Computed values

ZrBa2PoO6 in No. 225 | r2SCAN | magnetic moment per atom 0.0 μ_B/atom